First-principles data

| Crystal | System | Method | Remark | XPS chemical shift ΔE$_b$ of the O 1s level relative to its mean in the defect-free film [eV] |
|---|---|---|---|---|
| amorphous Ga-Zn oxide (Ga:Zn = 5:1) | O atom (of a hydroxyl; neighbours Ga at 1.90 Å (which has 4 O), Zn at 1.97 Å (4 O); H at 1.032 Å; 1.03 Å from the defect) at interstitial H (charge +1; as a hydroxyl; nearest metals Ga at 2.3 Å, Zn at 2.3 Å, Ga at 2.7 Å, Ga at 3.0 Å and Ga at 3.6 Å) | LAK ΔSCF on r2SCAN geometries | a learned potential made the glass; without the cell's charged background, about 0.2 eV higher per unit of positive charge | 0.71 |